[r²SCAN] Zr2RuCu in P4/mmm: wavelength (dip in reflectance) = 410 nm, reflectance (dip in reflectance) = 45 %